{"compound": "BH₃* + F* → BH₂* + HF* over Mo(110) at an F precoverage of 7.1 per nm²", "system": "cell cross-section 1.12 nm^2", "method": "rev-vdW-DF2", "remark": "this method missed its lab check on clean surfaces' barriers; the layer rearranges into a higher form than its reference, and a lower one may exist; an adsorbed state may be short-lived", "reverse activation barrier from the separately adsorbed products [eV]": 0.44}